Simulation summary

[ωB97M-V/SMD//B3LYP-D4] the aqueous cleavage of the Si-N bond of Si(NH2)2(OH)-NH2 (a cluster model of silicon nitride) by water (helped by NH3), 3 further explicit waters, etchant at 1 mol/L, direct path with no adduct (remark: this method missed its lab check): electronic energy of the reactant complex relative to the separated reactants = -45.4 kJ/mol, electronic energy of the transition state relative to the separated reactants (Si-O forms, Si-N breaks and H transfer) = -4.3 kJ/mol, electronic energy of the product complex relative to the separated reactants = -90.6 kJ/mol
[HSE06 (partly with r2SCAN force constants) + T-matrix and Boltzmann transport] monoclinic gallium oxide, C_O, O site of threefold coordination with two tetrahedrally coordinated Ga neighbors, -1 charge state, 1 unpaired e⁻, without free-carrier scattering, defect density 1×10^20 cm^-3 (remark: the same calculation in r2SCAN missed its lab check on dopants that give free carriers; the defect's scattering is probably a little low; leaves out scattering by the defect's spin or reorientation; the longest shear waves are probably too slow): mean phonon-defect scattering rate from the force-constant change alone (1 THz) = 0.087 ns⁻¹
[r²SCAN] monoclinic HfO2 (P21/c), Al on Hf's site next to In on Hf's site, charge -2 (remark: such values missed their lab check, which had only other elements): initial-state Hf 4f binding-energy shift from the perfect crystal (one atom 2.8 Å from the defect's centre) = -0.67 eV, initial-state Hf 4f binding-energy shift from the perfect crystal (one atom 3.0 Å from the defect's centre) = -0.43 eV
[B3LYP-D4/C-PCM] transition state in the aqueous cleavage of the Si-O bond of Si(C(CH3)3)(CH3)2-OSiH3 (a cluster model of a silylated oxide or low-k film) by H3PO4, 3 further explicit waters, etchant at 1 mol/L, direct path with no adduct; at this point: Si-O forms, Si-O breaks and 3 H transfers: Si-O distance (bond to the leaving group) = 1.866 Å, magnitude of the imaginary frequency = 113 cm-1, Si-O distance (forming bond) = 2.436 Å, angle between the forming bond and the bond to the leaving group = 173 degrees
[r²SCAN] amorphous Ga-Zn-O with Ga:Zn = 5:1, O atom (bonded to 3 Ga; 2.72 Å from the defect) at an O vacancy holding one H (charge -1; as H on metal; the missing O was bonded to 3 Ga; nearest metals Ga at 1.5 Å, Ga at 1.5 Å, Ga at 1.8 Å, Ga at 3.3 Å and Ga at 3.5 Å) (remark: not checked against measurements; a learned potential made the glass; metals trap two of the electrons; without the cell's charged background, about 0.2 eV higher per unit of positive charge; with the core hole its sign may differ): initial-state O 1s binding-energy shift (relative to its element's mean in the defect-free film) = -0.24 eV, initial-state O 1s binding-energy shift (relative to the same atom without the defect) = -0.25 eV
[r2SCAN+rVV10] bare, unpassivated (001) surface of the C54 polymorph of TiSi2, Si atom (bonded to 2 Si and 2 Ti of the surface) of reacted SiI4 (split into Si (on Si and Ti) and 4 × I (on Ti)), surface coverage 0.64 nm⁻² (remark: the thin slab distorts; the surface is metastable, as it has a lower form; other products may be lower): bond length Si-Si (to the surface) = 2.29 Å, bond length Si-Ti (to the surface) = 2.86 Å, height above the adsorbate-free surface's top heavy atom = 1.7 Å
[PBEsol] α-cristobalite SiO2(101) surface with 4.9 single silanol groups per nm², band of the Ru-N stretch of NH2 bonded to N and Ru (mixed with the skeletal bend at NH bonded to N and Ru; one mode per cell) at the reacting site after the step O-Ru(EtCp)* + N2H4 → O-Ru(NHNH2)* + EtCpH (earlier: Ru(EtCp)(dmpd) binds at O-H and loses dmpd as Hdmpd; dmpd = 2,4-dimethylpentadienyl), 1.6 nm² supercell (remark: not checked against measurements; the product may have lower forms; less sure, as it couples to atoms that were held): infrared intensity (per cell, field normal to the surface) = 5.1 km/mol
[r²SCAN] amorphous mixed oxide of indium, gallium and zinc in the atomic proportions 1:2:1, O atom (bonded to 1 In and 2 Ga; 3.33 Å from the defect) at an O vacancy with one H 3.9 Å away (charge -1; as H on metal; the missing O was bonded to 2 Ga and 1 Zn; the metals nearest to the vacant site are Ga at 1.3 Å, Ga at 2.1 Å, In at 2.1 Å, Ga at 3.3 Å and Ga at 3.4 Å) (remark: not checked against measurements; a learned potential made the glass; metals trap two of the electrons, and in HSE06 such forms are almost never as stable as charge +1; without the cell's charged background, about 0.2 eV higher per unit of positive charge; with the core hole its sign may differ): initial-state O 1s binding-energy shift (relative to its element's mean in the defect-free film) = -0.56 eV, initial-state O 1s binding-energy shift (relative to the same atom without the defect) = -0.26 eV
[r²SCAN] amorphous In-Ga oxide (In:Ga = 1:2), O atom (of a hydroxyl; neighbours Ga at 1.98 Å (which has 5 O), In at 2.16 Å (6 O), In at 2.51 Å (7 O); H at 1.002 Å; 1.0 Å from the defect) at interstitial H (charge +1; as a hydroxyl; nearest metals Ga at 2.3 Å, Ga at 2.4 Å, In at 2.5 Å, Ga at 3.0 Å and In at 3.0 Å) (remark: such values missed their lab check; a learned potential made the glass; the sign means little, as η is near 1): quadrupole coupling C_Q of ¹⁷O = 4.25 MHz, field-gradient asymmetry η = 0.89
[ωB97M-V//r2SCAN+rVV10] CdF2(111) surface, reaction Cd* + 2 F* + 2 H(Me2amd)(g) → Cd vacancy + Cd(Me2amd)2(g) + 2 HF(g) (Me2amd = N,N'-dimethylacetamidinate) at a top Cd atom (originally bonded to 7 F), surface unit cell of 1.50 nm² (remark: r2SCAN+rVV10 missed its lab check on which materials etch): overall reaction energy per atom removed = 4.58 eV
[HSE06 on r2SCAN geometries] amorphous In-Ga-Zn oxide (In:Ga:Zn = 5:1:6), O atom (bonded to 3 In; 2.35 Å from the defect) at interstitial H (charge -1; as a hydroxyl; nearest metals Zn at 2.4 Å, Zn at 2.4 Å, In at 2.6 Å, In at 2.7 Å and Ga at 3.1 Å) (remark: such values missed their lab check; a learned potential made the glass; it may ionize in a larger cell; metals trap two of the electrons, and in HSE06 such forms are almost never as stable as charge +1): quadrupole coupling C_Q of ¹⁷O = 4.92 MHz
[r2SCAN+rVV10 on rescaled rev-vdW-DF2 geometries] inward diffusion of O at the Mo/Si-terminated tetragonal MoSi2(110) surface, the most weakly bound atom of an adsorbed layer of 9.3 O atoms/nm² (5 per cell), with the others left on the surface, from its most stable site on the surface to that up to 2.15 Å deep (remark: not checked against measurements; a whole plane shifted sideways, so it may depend on the slab's size; the highest saddle may be that of a move along the surface; the saddle leads to a state with a displaced host atom; the saddle leads to a state with another adatom moved): overall barrier (without zero-point energy) = 1.13 eV
[r2SCAN+rVV10] one adsorbed Pt atom on the bare (110) surface of InAs (remark: probably depends on the cell's size): distance to the nearest As atom (at the easiest hop's saddle) = 2.49 Å, height above the clean surface's outermost atom (at the easiest hop's saddle) = -0.49 Å, Bader charge (at the easiest hop's saddle) = -0.58 e, magnitude of its Hirshfeld spin moment (at the easiest hop's saddle) = 0.00 μB
[PBEsol on r2SCAN+rVV10 geometries] shorted FeCAP made of (001)-oriented Pca21 Hf0.5Zr0.5O2 and Mo(110) electrodes, 8 cation planes, ordered alloy, bcc Mo strained to the film, abrupt single-domain model, polarization relative to cubic fluorite, pointing from bottom to top, one extra O atom between cation planes 1 and 2 from the bottom, one per 79 Å², neutral cell (remark: not checked against measurements; the defect may be spread over several sites): formation energy of the added O (relative to O2 at 0 K, uncorrected) = -2.10 eV
[r2SCAN on r2SCAN+rVV10 geometries] bare Si(111), with adatoms and rest atoms (2×2), O atom (in CO; bonded to C) of reacted CO (inserted into a surface Si-Si bond), coverage 0.65 per nm² (remark: the real surface's full reconstruction is left out; other products may be lower; less sure, as electrons probably drifted into a level that the hole pulls down): Bader charge of O (with the core hole, counting its charge) = -0.70 e, adsorbate's gain of Bader electrons with the core hole (which overstates the charge transfer) = 0.85
[r2SCAN+rVV10 on rescaled rev-vdW-DF2 geometries] H substituting for one Si atom at a depth of 3.3 Å in Ni/Si-terminated NiSi(010), axes b < a < c, H sits at the side of the vacancy, whose formation is included (remark: the same calculation in rev-vdW-DF2 missed its lab check on pure metals): substitution energy (H taken from gaseous ½ H2, Si returned to solid Si) = 1.59 eV, segregation energy (from the like site 5.0 Å deep, negative if this site is favored) = 0.08 eV